HBr-treated bixbyite In₂O₃(111) (bare before treatment, 10.1 HBr/nm² adsorbed), surface area of 1.78 nm² per cell by r2SCAN+rVV10 (remark: a rebuilt layer, which a real surface needn't reach; from a provisional projection) → average ICOHP of the Br-In bonds for added Br coordinated to 1 In -4.78 eV, ICOBI-derived mean bond order of Br–In bonds formed by added Br having 1 In in the first coordination shell 0.75